First-principles data

r2SCAN with spin–orbit coupling run on monoclinic LaAgBr4 [C2/m, monoclinic] finished: spin-orbit-induced spin splitting in the valence band = 0.00 meV, valence-band spin-splitting coefficient α = 0.00 eV Å, conduction-band spin splitting Δc = 0.00 meV, CB spin-splitting coefficient α = 0.00 eV Å